Calculated properties

Ti8C5 (R-3m, rhombohedral), +1.5% biaxial strain in the (0001) plane by GFN1-xTB (tight binding) => cell volume per atom 12 Å^3/atom
ScAg2Mg (Fm-3m, cubic) by PBEsol => cell volume per atom 18 Å^3/atom
TaMo3CN (Cm, monoclinic), +0.75% biaxial strain in the (001) plane by PET-OMat-S (machine-learned potential) => cell volume per atom 13 Å^3/atom
Pb3Ge7 (R3m, rhombohedral) by PBEsol => cell volume per atom 28 Å^3/atom